| formula | symmetry | method | excess enthalpy over a mechanical mixture of I-42d CdHgS2 and I-42d CdHgTe2 [meV atom⁻¹] |
|---|---|---|---|
| Cd2Hg2Te3S | P1 | GGA-PBEsol | 14.35 |